Calculated properties

We ran HSE06-D3(BJ)//r2SCAN+rVV10 with a CCSD(T) cluster correction on the reaction O-As(NMe2)2* + H2O → O-As(NMe2)(OH)* + HNMe2 (co-reactant's ligand exchange; following O-H* + As(NMe2)3 → O-As(NMe2)2* + HNMe2; the grafted As is bonded to one O of the surface) on (101) face of α-cristobalite (SiO₂) bearing 4.9 single silanols (≡Si–OH) per square nanometre (1.63 nm² surface cell) (remark: not checked against measurements) and found that its adsorption energy before reaction (negative if bound) is -0.73 eV, its reaction energy (from the separated reactants to the separated products) is 0.12 eV and its reaction energy (from the separated reactants to the adsorbed products, before desorption) is 0.50 eV.
When the etch step NF3(g) → 3 F (each on 1 Ga) + N (on 1 N), which frees N2, with the surface's Ga-N formed, and Ga-N and Ga-N parted (NF3 breaking its N-F bond) on bare GaN(10-10) (0.99 nm² cell) is calculated with r2SCAN+rVV10 (remark: not checked against measurements), the adsorption energy before reaction (negative if bound) is -0.42 eV and the reaction energy (from the separated reactants to the product) is -8.16 eV.
When the reaction H2 → H* + H* (dissociative adsorption) on bare cubic TaN(100), distorted (surface cell area 1.54 nm²) is calculated with RPBE//r2SCAN+rVV10 (remark: not checked against measurements; its electronic state is in doubt; other bonds change too; the ideal slab's distortion is peculiar to this cell), the adsorption energy before reaction (negative if bound) is 0.17 eV and the reaction energy (from the separated reactants to the product) is -0.73 eV.
We ran rev-vdW-DF2//r2SCAN+rVV10 on the reaction O-InMe(dmp)* + H2O → O-In(OH)(dmp)* + CH4 (co-reactant's ligand exchange; following O-H* + InMe2(dmp) → O-InMe(dmp)* + CH4; the grafted In is bonded to two OH of the surface; dmp = 3-dimethylaminopropyl) on hydroxylated rutile SnO₂(110) with 4.7 terminal and 4.7 bridging OH groups per nm² (surface cell area 1.29 nm²) (remark: not checked against measurements; sensitive to the slab's thickness) and found that its adsorption energy before reaction (negative if bound) is -0.68 eV, its reaction energy (from the separated reactants to the separated products) is -0.85 eV, its reaction energy (from the separated reactants to the adsorbed products, before desorption) is -1.04 eV and its desorption energy of the gaseous product is 0.18 eV.
When the reaction O-GaMe2* + OH → O-GaMe(OH)* + Me (ligand's substitution by a radical; following O-H* + GaMe3 → O-GaMe2* + CH4; the grafted Ga is bonded to one O and one OH of the surface) on hydroxylated β-Ga2O3(010), with 5.8 terminal OH and 5.8 bridging OH per nm² (1.37 nm² cell) is calculated with ωB97M-V//r2SCAN+rVV10 (remark: not checked against measurements; an electron probably moves on adsorption; the surface has already gained unpaired spins), the adsorption energy before reaction (negative if bound) is -1.73 eV.
When the reaction OH* + tBuOH → OtBu* + H2O (surface group's replacement) on hydroxylated wurtzite ZnO(0001) with 5.6 bridging OH/nm² (surface cell area 1.08 nm²) is calculated with r2SCAN+rVV10 (remark: not checked against measurements; the polar slab has an unscreened field), the adsorption energy before reaction (negative if bound) is -1.32 eV and the reaction energy (from the separated reactants to the separated products, at the best site found) is -0.18 eV.
We ran r2SCAN+rVV10 on the reaction Ge-H* + Hf(NEtMe)4 → Ge-NEtMe* + HfH(NEtMe)3 (ligand's swap with surface hydrogen) on Ge(100)-(2×1)-H with singly H-terminated dimer atoms (surface cell area 1.28 nm²) (remark: not checked against measurements) and found that its adsorption energy before reaction (negative if bound) is -0.86 eV, its reaction energy (from the separated reactants to the separated products) is 0.78 eV, its reaction energy (from the separated reactants to the adsorbed products, before desorption) is -0.15 eV and its desorption energy of the gaseous product is 0.93 eV.
We ran RPBE//r2SCAN+rVV10 on the reaction O-H* + GeCl4 → O-GeCl3* + HCl (first ligand exchange) on α-Al₂O₃(0001) hydroxylated to 15.3 bridging OH/nm² (1.37 nm² surface cell) (remark: not checked against measurements) and found that its adsorption energy before reaction (negative if bound) is 0.24 eV, its reaction energy (from the separated reactants to the separated products) is 0.99 eV and its reaction energy (from the separated reactants to the separated products, at the best site found) is 0.91 eV.
When the ligand transfer F* + Si(CH3)4 → CH3* + SiF(CH3)3, which hands CH3 to a top Hf atom (originally bonded to 6 F) on glassy HfOF₂ (surface unit cell of 1.39 nm²) is calculated with r2SCAN+rVV10 (remark: not checked against measurements; one site of one small amorphous model), the adsorption energy before reaction (negative if bound) is -0.83 eV, the reaction energy (from the separated reactants to the separated products) is 0.70 eV, the reaction energy (from the separated reactants to the adsorbed products, before desorption) is -0.04 eV and the desorption energy of the gaseous product is 0.74 eV.
When the reaction O-AlEt2* + H2O → O-AlEt(OH)* + C2H6 (co-reactant's ligand exchange; following O-H* + AlEt3 → O-AlEt2* + C2H6; the grafted Al is bonded to one O and one OH of the surface) on (1̄11) surface of monoclinic HfO₂, hydroxylated with 2.3 terminal and 2.3 bridging OH per nm² (1.31 nm² surface cell) is calculated with r2SCAN+rVV10 (remark: not checked against measurements), the adsorption energy before reaction (negative if bound) is -1.44 eV, the reaction energy (from the separated reactants to the separated products) is -2.24 eV, the reaction energy (from the separated reactants to the separated products, at the best site found) is -2.29 eV, the reaction energy (from the separated reactants to the adsorbed products, before desorption) is -2.63 eV and the desorption energy of the gaseous product is 0.40 eV.
We ran RPBE//r2SCAN+rVV10 on the ligand transfer F* + AlCl3 → Cl* + AlFCl2, which hands Cl to a top Mg atom (originally bonded to 5 F) on MgF2(110) (1.58 nm² cell) (remark: not checked against measurements) and found that its adsorption energy before reaction (negative if bound) is -0.87 eV.
We ran r2SCAN+rVV10 on the reaction MoCl5 → MoCl4* + Cl* (dissociative adsorption) on Pt(111) clean surface (surface cell area 1.07 nm²) (remark: not checked against measurements; its electronic state is in doubt) and found that its adsorption energy before reaction (negative if bound) is -3.28 eV and its reaction energy (from the separated reactants to the product) is -3.42 eV.
When the etch step (*Si)(*SiH)2Si• + SF6(g) → (*Si)(*SiH)2SiF + SF5(g) (the dangling bond taking F from SF6) on hydrogen-terminated silicon (110) with one Si-H bond per top-layer atom (1.25 nm² supercell) is calculated with r2SCAN+rVV10 (remark: not checked against measurements), the adsorption energy before reaction (negative if bound) is -0.18 eV, the reaction energy (from the separated reactants to the separated products) is -1.52 eV, the reaction energy (from the separated reactants to the adsorbed products, before desorption) is -1.80 eV and the desorption energy of the gaseous product is 0.28 eV.
We ran RPBE//r2SCAN+rVV10 on the etch step (*N)2SiF2 + PF5(g) → (*N)SiF3 + *N(PF4) (PF5 breaking the Si-N back bond; once the site has reacted with 1 HF; the site also has a dative bond to *NH2) on β-Si₃N₄(0001) surface with 6.0 NH₂ groups and 6.0 NH groups per nm² (1.50 nm² supercell) (remark: not checked against measurements) and found that its adsorption energy before reaction (negative if bound) is 0.18 eV and its reaction energy (from the separated reactants to the product) is 2.31 eV.
When the ligand transfer Cl* + Hacac → acac* + HCl, which hands acac to the added Co atom (originally bonded to 4 Cl) on CoCl₂(101̄4) with a single CoCl₂ unit added (surface unit cell of 1.49 nm²) is calculated with rev-vdW-DF2//r2SCAN+rVV10 (remark: not checked against measurements), the adsorption energy before reaction (negative if bound) is -1.29 eV, the reaction energy (from the separated reactants to the separated products) is -0.54 eV, the reaction energy (from the separated reactants to the adsorbed products, before desorption) is -0.81 eV and the desorption energy of the gaseous product is 0.27 eV.
We ran rev-vdW-DF2//r2SCAN+rVV10 on the ligand transfer O* + WOF4 → O-WOF3* + F*, which hands F to a top Mo atom (originally bonded to 6 O) on clean (010)-oriented α-MoO₃ slab (surface unit cell of 1.29 nm²) (remark: not checked against measurements; the slab may be too thin) and found that its adsorption energy before reaction (negative if bound) is -0.46 eV, its reaction energy (from the separated reactants to the product) is 0.43 eV and its reaction energy (from the separated reactants to the product, at the best site found) is 0.23 eV.
We ran RPBE//r2SCAN+rVV10 on the reaction SiH4 → SiH3* + H* (dissociative adsorption) on Al(111) clean surface (surface cell area 1.10 nm²) (remark: not checked against measurements) and found that its adsorption energy before reaction (negative if bound) is 0.08 eV and its reaction energy (from the separated reactants to the product) is 0.57 eV.
When the etch step HBr(g) → Br (on 2 La) + H (on 1 O), with the surface's La-O formed (HBr splitting its H-Br bond, starting over La and O) on clean (0001)-oriented surface of La₂O₃ in the hexagonal phase (surface unit cell of 1.20 nm²) is calculated with rev-vdW-DF2//r2SCAN+rVV10 (remark: not checked against measurements), the adsorption energy before reaction (negative if bound) is -0.27 eV and the reaction energy (from the separated reactants to the product) is -1.82 eV.
We ran HSE06-D3(BJ)//r2SCAN+rVV10 on the reaction O-SiH(NMe2)2* + H2O → O-SiH(NMe2)(OH)* + HNMe2 (co-reactant's ligand exchange; following O-H* + SiH(NMe2)3 → O-SiH(NMe2)2* + HNMe2; the grafted Si is bonded to one O of the surface) on a-InGaZnO₄ surface with an areal OH density of 6.9 × 10¹⁴ cm⁻² (1.16 nm² surface cell) (remark: not checked against measurements; one patch of a glass that a learned potential made) and found that its adsorption energy before reaction (negative if bound) is -0.74 eV, its reaction energy (from the separated reactants to the separated products) is -0.38 eV, its reaction energy (from the separated reactants to the separated products, at the best site found) is -0.48 eV, its reaction energy (from the separated reactants to the adsorbed products, before desorption) is -1.46 eV and its desorption energy of the gaseous product is 1.08 eV.
When the reaction O-SnMe3* + H2O → O-SnMe2(OH)* + CH4 (co-reactant's ligand exchange; following O-H* + SnMe4 → O-SnMe3* + CH4; the grafted Sn is bonded to one O of the surface) on bixbyite In₂O₃(111) ALD starting surface with 3.4 bridging hydroxyls (OH) per nm² (surface cell area 1.78 nm²) is calculated with r2SCAN+rVV10 (remark: not checked against measurements), the adsorption energy before reaction (negative if bound) is -1.10 eV, the reaction energy (from the separated reactants to the separated products) is -0.77 eV, the reaction energy (from the separated reactants to the separated products, at the best site found) is -1.13 eV, the reaction energy (from the separated reactants to the adsorbed products, before desorption) is -1.08 eV and the desorption energy of the gaseous product is 0.31 eV.
We ran HSE06-D3(BJ)//r2SCAN+rVV10 on the etch step (*O)Si(OH)3 + H2O(g) → *OH + Si(OH)4(g) (H2O breaking the last Si-O back bond, with a neighbouring group of the surface as the proton's relay; once the site has reacted with 2 H2O) on amorphous Si2N2O with 1.7 NH2, 3.4 OH and 3.4 NH per nm² (at the Si that starts bonded to O at 1.62, O at 1.62, O at 1.63 and O at 1.63 Å, whose 1.62 Å bond breaks, 1.18 nm² cell) (remark: not checked against measurements; one patch of a glass that a learned potential made; one site of one small amorphous model; the surface is metastable, as it has a lower form) and found that its adsorption energy before reaction (negative if bound) is -0.48 eV and its reaction energy (from the separated reactants to the separated products, at the best site found) is 0.92 eV.
We ran r2SCAN+rVV10 on the etch step F(g) → F (on the site's own C), with the surface's C-C parted (the first reaction of F• near the C-C back bond of (*C)2(*CF)CF) on diamond(100)-(2×1), with one F on each dimer atom (1.01 nm² cell) (remark: not checked against measurements) and found that its adsorption energy before reaction (negative if bound) is -0.11 eV and its reaction energy (from the separated reactants to the product) is 1.04 eV.
We ran RPBE//r2SCAN+rVV10 on the reaction GaCH3(g) + H* → GaH(CH3)* (insertion in a surface bond) at a surface N atom on H/InN(0001̄) (H on 3 of every 4 surface atoms, 1.30 nm² slab cell) (remark: not checked against measurements) and found that its adsorption energy before reaction (negative if bound) is -0.73 eV and its reaction energy (from the separated reactants to the product) is -0.47 eV.
We ran RPBE//r2SCAN+rVV10 on the reaction AsH3(g) → AsH2* + H* (dissociative adsorption; AsH2 goes to the Ga atom and H to the Sb atom) at two bonded surface atoms (bare Ga and bare Sb) on clean GaSb(110) (1.58 nm² cell) (remark: not checked against measurements) and found that its adsorption energy before reaction (negative if bound) is -0.04 eV and its reaction energy (from the separated reactants to the product) is 0.35 eV.